Calculated properties

Compound; Symmetry; Case; Functional; Remark; Result
LiCaSb; P4/nmm, #129; Sn-for-Sb substitution, 1 in every 8, with +1% equibiaxial strain parallel to (001) in the ordered crystal's frame; DFT-LDA; -; "calculated widest gap near the Fermi level 0.578 eV; calculated gap between filled and empty levels 0.000 eV"
InGa3Al2As4N2; Cm; -; PBE+D3(BJ); doubtful: it includes the strain energy of another functional's geometry; formation energy -0.26 eV per atom